Q: What does r2SCAN+U+rVV10 give for KTlFe2I8 [No. 12]?
A: The net magnetic moment μ is 0.00 μB per atom.

Q: What does r2SCAN+rVV10 shifted to the HSE06 gap give for RhI2Cl [No. 12]?
A: The 589 nm refractive index for polarization 42° off the c-axis is 2.71, the RI at 589 nm (along b) is 3.04 and the principal refractive index at 589 nm (24° from a) is 3.36.